Simulation summary

DFT (r2SCAN) run on amorphous In-Ga-Zn oxide (In:Ga:Zn = 2:1:3), O atom (bonded to 2 In and 2 Zn; 3.78 Å from the defect) at an O vacancy holding one H (charge +1; as H on metal; the missing O was bonded to 2 In and 2 Zn; nearest metals Zn at 1.8 Å, In at 2.0 Å, In at 2.5 Å, Zn at 2.7 Å and In at 3.5 Å) (remark: such values missed their lab check; a learned potential made the glass) finished: ¹⁷O quadrupolar coupling constant C_Q = 2.43 MHz, asymmetry parameter η of the electric field gradient tensor = 0.18
scalar-relativistic MP2 run on an isolated pair of neutral Lu and Re atoms, lowest electronic state found, head-on collision, by centre-of-mass energy (remark: not checked against measurements; lacks spin-orbit coupling, which matters here) finished: r_min(E = 100 eV) = 1.181 angstrom
DFT (PBEsol) run on 4H-SiC(0001), with one OH on each top Si atom, band of the Si-O stretch of OH bonded to Si (the higher in wavenumber of 2 such; one mode per cell) at the reacting site before the step O-H* + Hf(NMe2)4 → O-Hf(NMe2)3* + HNMe2, 1.0 nm² cell (remark: not checked against measurements; an idealized termination; rough, from few k-points) finished: IR band intensity per simulation cell (sum over both field directions parallel to the surface) = 25 km/mol
PBE0-D3(BJ) on r2SCAN+rVV10 geometries run on amorphous GeSe, one He atom, at one cell's bottleneck, centred 2.5 Å from the nearest atom of the undisturbed glass, closest contact He to Se 2.78 Å (remark: not checked against measurements; a learned potential made the glass) finished: overall permeation barrier along the optimal minimum-energy path (MEP) through the glass, referenced to the isolated gas species = 0.29 eV, migration energy Em (deepest site to the peak of the lowest-barrier path across the glass) = 0.33 eV
PW6B95-D3(BJ)//ωB97X-D3(BJ) run on oxidative addition Pt(CH3)2(g) + PH3(g) → PtH(CH3)2(PH2)(g) (remark: the same calculation in ωB97M-V missed its lab check on transition metals' reaction enthalpies; a species has a lower, rearranged form; strong spin-orbit coupling is left out; a species is a high-lying triplet, not what would really form) finished: heat of reaction ΔH at 298 K = 69.0 kJ/mol
DFT (PBEsol) run on β-Si3N4(0001) functionalized with NH2 at 6.0/nm² and NH at 6.0/nm², band of the symmetric N-H stretch of NH2 bonded to Hf (3 modes per cell) at the reacting site before the step N-H* + N-Hf(NH2)3* → (N)2Hf(NH2)2* + NH3 (earlier: HfCl4 binds at N-H and loses Cl as HCl, then NH3 replaces the grafted group's Cl with NH2, releasing HCl (three times)), 1.5 nm² cell (remark: not checked against measurements) finished: infrared intensity I⊥ (per cell, field perpendicular to the surface plane) = 0.3 km/mol
r2SCAN+rVV10 run on (2×2)-O_hcp/Ru(0001) at θ_O = 0.25, N atom (bonded to H and 2 C, and to Ru of the surface) of intact adsorbed HNEtMe, coverage 0.99 per nm² finished: r(N-H) = 1.02 angstrom, smallest bonded N–C distance = 1.48 angstrom, largest bonded N–C distance = 1.49 angstrom, N–Ru(surf) bond length = 2.28 angstrom, height relative to the topmost heavy atom of the surface before adsorption = 1.1 angstrom
r2SCAN+rVV10 run on half a monolayer of O in threefold-hollow sites on Mo(110), 2×1, band of the rock of CH3 bonded to N (the highest in wavenumber of 4 such; one mode per cell) at the reacting site after the step SiMe3(NMe2) → SiMe3* + NMe2*, 1.1 nm² cell (remark: such values missed their lab check in r2SCAN+rVV10; the product may have lower forms) finished: harm. freq. = 1209 cm-1, harmonic wavenumber ν̃ of the deuterated analogue (D instead of H) = 1073 cm-1
r2SCAN with semicore states run on amorphous In-Ga-Zn-O (In:Ga:Zn = 1:2:1), O atom (bonded to 3 In and 1 Zn at 1.95 to 2.33 Å), defect-free, quenched sample 6 (remark: such values missed their lab check; a learned potential made the glass) finished: ¹⁷O quadrupolar coupling constant C_Q = 3.02 MHz
r2SCAN-D4//ωB97X-D3(BJ) run on the gas-phase protolysis Si(CH3)3(N(CH3)2) + PH3 → CH3Si(CH3)2PH2 + HN(CH3)2 (remark: the same calculation in ωB97M-V missed its lab check on activation energies) finished: activation enthalpy at 298 K relative to the separated reactants on the singlet surface = 136.2 kJ/mol
DFT (r2SCAN) run on non-crystalline In-Ga oxide of metal composition In:Ga = 1:1, Ga atom (bonded to 5 O; to 4 O without the defect; 3.71 Å from the defect) at an O vacancy with one H 2.4 Å away (charge -1; as H on metal; the missing O was bonded to 1 In and 2 Ga; the metals nearest to the vacant site are Ga at 1.3 Å, In at 1.9 Å, Ga at 2.2 Å, Ga at 3.6 Å and In at 3.6 Å) (remark: such values missed their lab check; a learned potential made the glass; metals trap two of the electrons, and in HSE06 such forms are almost never as stable as charge +1) finished: NQCC C_Q for Ga-71 = -13.2 MHz, asymmetry parameter η of the electric field gradient tensor = 0.53
binary-encounter-Bethe (BEB) theory on G0W0 levels//ωB97X-D3(BJ) run on gaseous GeMe3I, name: iodotrimethylgermane (remark: not checked against measurements) finished: total electron ionization cross section at 10 eV = 0.302 Å², total electron ionization cross section at 12 eV = 1.61 Å², total electron ionization cross section at 15 eV = 4.09 Å², total electron ionization cross section at 20 eV = 8.77 Å², total electron ionization cross section at 30 eV = 14.8 Å², total electron ionization cross section at 50 eV = 18.7 Å²